| crystal | case | theory | remark | IR intensity per cell with the field normal to the surface [km/mol] |
|---|---|---|---|---|
| a-SiO$_2$ (4.1 OH/nm²) | band of the C-H stretch of CH bonded to two C (5 modes per cell) at the reacting site after the step O-H* + SiPh(OMe)3 → O-SiPh(OMe)2* + MeOH, 1.5 nm² cell | PBEsol | not checked against measurements; one small patch, and a learned potential made the glass; the product may have lower forms | 0.7 |